{"compound": "ScTi2VO6", "space_group": "R3", "system": "R3 order with 88% unlike pairs", "method": "PBEsol", "remark": "doubtful", "energy relative to the R3 ordering with 100% unlike pairs [meV/atom]": 3.955}
{"compound": "MgSnSi₂O₆", "space_group": "R3̄", "system": "R3 order with 75% unlike pairs", "method": "r2SCAN+rVV10", "energy relative to the R3 ordering with 100% unlike pairs [meV/atom]": 20.50}
{"compound": "PdCo2RhO6", "space_group": "R3", "system": "R3 order with 75% unlike pairs", "method": "r2SCAN", "remark": "doubtful: it includes the strain energy of another functional's geometry", "energy relative to the R3 ordering with 100% unlike pairs [meV/atom]": 44.66}
{"compound": "Al₂PbZrO₆", "space_group": "R3", "system": "R3 order with 50% unlike pairs", "method": "HSE06", "remark": "doubtful: it includes the strain energy of another functional's geometry", "energy relative to the R3 ordering with 100% unlike pairs [meV/atom]": 58.66}